First-principles data

InVI₂F (P4/mmm, no. 123); r2SCAN+U+rVV10; electron effective mass: 0.22 m_e